First-principles data

With HSE06+D3, we obtain for C4O2S4 (space group P21/c) a computed E_gap of 2.31 eV.

Calculations on Be2Co3Ge (space group P-3m1) with r²SCAN yield a computed E_gap of 0.00 eV.

With HSE06, we obtain for Lu2O2(SO4) (space group C2/c) a computed E_gap of 7.27 eV.

Calculations on BaCdSiS4 (space group I-4) with HSE06 yield a computed E_gap of 3.47 eV.

With r²SCANh, we obtain for FeLi3O4 (space group P2/c) a computed E_gap of 2.61 eV.

With HSE06, we obtain for Na3InV2O8 (space group C2/m) a computed E_gap of 4.89 eV.

With r²SCAN, we obtain for MoKrCl3 (space group P63/mmc) a computed E_gap of 2.03 eV.

Calculations on CdGeO3 ilmenite (space group R-3) with HSE06 yield a computed E_gap of 3.36 eV.

With r²SCAN, we obtain for TaNbN3 (space group Pnma) a computed E_gap of 0.00 eV.

Calculations on CaNaBr3 (space group R-3) with r²SCAN+rVV10 yield a computed E_gap of 5.33 eV.

Calculations on CdAl2Te4 (space group I-42m) with HSEsol yield a computed E_gap of 2.13 eV.

With PBE0, we obtain for MgLiF3 (space group C2/m) a computed E_gap of 9.81 eV.

With r²SCAN+U, we obtain for MgMnO3 (space group R-3) a computed E_gap of 2.61 eV.

With r²SCAN+rVV10, we obtain for Na2CsSb (space group Pmmn) a computed E_gap of 0.87 eV.

Calculations on LiSiBO4 (space group P3121) with DD-r²SCANH yield a computed E_gap of 10.30 eV.

Calculations on ZnPt3BaSi4 (space group Cmcm) with PBEsol yield a computed E_gap of 0.00 eV.

Calculations on Ni2CoRe (space group Pmmn) with r²SCAN yield a computed E_gap of 0.00 eV.

With HSE06, we obtain for MoLaO4Cl (space group Pc) a computed E_gap of 4.14 eV.

Calculations on MgBr2O6 (space group P21/c) with HSE06 yield a computed E_gap of 6.03 eV.

Calculations on CdF2 (space group I41/amd) with r²SCAN+D4 yield a computed E_gap of 3.84 eV. Measurements on CdF2 (Fm-3m) find a band gap of 8.0 eV (approximate).

With HSE06, we obtain for SnCdK2 (space group Cmcm) a computed E_gap of 0.29 eV.

With r²SCAN+rVV10, we obtain for La3CO2I3 (space group C2/m) a computed E_gap of 1.13 eV.

With r²SCAN+U, we obtain for MgCoFeO4 (space group Imma) a computed E_gap of 0.57 eV.

Calculations on RaTe (space group Fm-3m) with HSE06 yield a computed E_gap of 2.59 eV.

Calculations on Al3CoZr2 (space group P63/mmc) with r²SCAN yield a computed E_gap of 0.00 eV.

With r²SCAN+rVV10, we obtain for Rh2SbTe2 (space group R3m) a computed E_gap of 0.00 eV.

With r²SCAN+rVV10, we obtain for CrMnN2 (space group I-42d) a computed E_gap of 0.31 eV.

Calculations on SiH4 (space group P21/c) with r²SCAN+rVV10 yield a computed E_gap of 6.54 eV.

Calculations on Ag5Eu (space group P6/mmm) with PBE yield a computed E_gap of 0.00 eV.

Calculations on PbO2H2 (space group Aea2) with r²SCAN+rVV10 yield a computed E_gap of 3.04 eV.

With r²SCAN, we obtain for TcCrLiO4 (space group Imm2) a computed E_gap of 1.58 eV.

Calculations on Zn3YCsSe5 (space group R3m) with r²SCAN+rVV10 yield a computed E_gap of 2.05 eV.